DFT results

We ran r2SCAN meta-GGA on neutral $\mathrm{Vac_{W}}$ (site 3 of 4) in monoclinic W$_{7}$MoN$_{8}$ [P2] (pure-element reservoirs, 32-atom supercell) and found that its formation energy E$_{f}$ is -2.71 eV.
When neutral $\mathrm{Al_{Ge}}$ in trigonal La$_{3}$RhAl$_{3}$Ge$_{2}$ [P31m] (pure-element reservoirs, 27-atom supercell) is calculated with PET-MAD-S 1.6 (machine-learned potential), the formation energy E$_{f}$ is 1.11 eV.
We ran HSE06 hybrid DFT on neutral $\mathrm{Vac_{Si}}$ in tetragonal YRh$_{2}$GaSi [P4/nmm] (pure-element reservoirs, 30-atom supercell) (remark: doubtful: it includes the strain energy of another functional's geometry) and found that its formation energy E$_{f}$ is 3.28 eV.
When neutral $\mathrm{Vac_{Au}}$ (site 2 of 2) in tetragonal Pd$_{12}$Au$_{3}$Bi [P4/mmm] (pure-element reservoirs, 32-atom supercell) is calculated with r2SCAN+SOC (remark: doubtful: it includes the strain energy of another functional's geometry), the formation energy E$_{f}$ is 1.63 eV.
When neutral $\mathrm{Vac_{Pt}}$ (site 2 of 5) in trigonal Pt$_{5}$SSe$_{8}$Te [P3m1] (pure-element reservoirs, 45-atom supercell) is calculated with PET-MAD-S 1.6 (machine-learned potential) (remark: doubtful: it includes the strain energy of another functional's geometry), the formation energy E$_{f}$ is 3.51 eV.
When neutral $\mathrm{Vac_{Ni}}$ (8-fold site) in orthorhombic TiNi$_{3}$Si$_{4}$ [Pmc2$_{1}$] (pure-element reservoirs, 32-atom supercell) is calculated with DFT (PBEsol), the formation energy E$_{f}$ is 1.84 eV.
We ran DFT (PBEsol) on neutral $\mathrm{Vac_{S}}$ (site 5 of 8) in a sheet of HfNbSn$_{2}$S$_{8}$ (pure-element reservoirs, 36-atom supercell) and found that its formation energy E$_{f}$ is 1.85 eV.
When neutral $\mathrm{As_{i}}$ in tetragonal Sr$_{2}$As [I4/mmm] (30-atom cell, As-rich growth conditions) is calculated with r2SCAN meta-GGA (remark: doubtful), the formation energy E$_{f}$ is -1.15 eV.
When neutral $\mathrm{Ga_{Y}}$ in tetragonal YGa$_{5}$Al [P4/mmm] (pure-element reservoirs, 28-atom supercell) is calculated with DFT-LDA (remark: doubtful: it includes the strain energy of another functional's geometry), the formation energy E$_{f}$ is 2.67 eV.
We ran r2SCAN meta-GGA on neutral $\mathrm{Vac_{Pd}}$ (next to 8 Pd and 4 Sc) in tetragonal LaScPd$_{6}$ [P4/mmm] (pure-element reservoirs, 32-atom supercell) and found that its formation energy E$_{f}$ is 1.88 eV.
When neutral $\mathrm{Au_{Bi}}$ in cubic AuNiBi [F$\bar{4}$3m] (pure-element reservoirs, 24-atom supercell) is calculated with r2SCAN meta-GGA, the formation energy E$_{f}$ is 0.82 eV.
When neutral $\mathrm{Ga_{Cu}}$ in monoclinic Cu$_{2}$Ga$_{2}$SeTe$_{3}$ [C2] (pure-element reservoirs, 32-atom supercell) is calculated with r2SCAN+D3(BJ)-ATM+SOC (remark: doubtful: it includes the strain energy of another functional's geometry), the formation energy E$_{f}$ is 1.63 eV.
When neutral $\mathrm{Cr_{Sn}}$ in tetragonal Fe$_{2}$CrCSn [P4/mmm] (pure-element reservoirs, 30-atom supercell) is calculated with HSE06 hybrid DFT (remark: doubtful: it includes the strain energy of another functional's geometry), the formation energy E$_{f}$ is 1.98 eV.
We ran PBEsol+D3 on a neutral H interstitial in CsRbIn2O2 [Cm] (36-atom cell, from the pure elements) (remark: doubtful: it includes the strain energy of another functional's geometry) and found that its formation energy E$_{f}$ is 0.53 eV.
When neutral $\mathrm{Vac_{Ta}}$ (site 2 of 2) in orthorhombic TaWMoP$_{3}$ [Pmm2] (pure-element reservoirs, 48-atom supercell) is calculated with r2SCAN+SOC (remark: doubtful: it includes the strain energy of another functional's geometry), the formation energy E$_{f}$ is 3.24 eV.
When a neutral Na vacancy (site 3 of 4) in Na4CoO4 [P-1] (36-atom cell, from the pure elements) is calculated with DFT (PBEsol) (remark: not the ground state), the formation energy E$_{f}$ is 2.56 eV.